DFT results

According to DFT (PBE), Cu5NiSn2 in Amm2 (remark: doubtful: it includes the strain energy of another functional's geometry) has a formation energy of 0.05 eV/atom. At the DFT-LDA level, a sheet of HfMoS4 shows a formation energy of -1.14 eV/atom.